DFT results

* tungsten disulfide, atomically thin sheet, +3% biaxial strain in its plane: HSE06@PBE calculated direct gap E_g,dir 1.924 eV